Crystal	Case	Method	Remark	¹⁷O quadrupolar coupling constant C_Q [MHz]
a-InGaZnO4 (low density, 5.24 g/cc)	O atom (bonded to 1 In, 1 Ga and 1 Zn; 2.88 Å from the defect) at an O vacancy (charge 0; the missing O was bonded to 2 Ga and 1 Zn; nearest metals Zn at 1.5 Å, Ga at 1.5 Å, Ga at 2.6 Å, In at 3.3 Å and In at 3.8 Å)	HSE06 on r2SCAN geometries	such values missed their lab check; a learned potential made the glass; includes a lasting rearrangement of the glass	5.81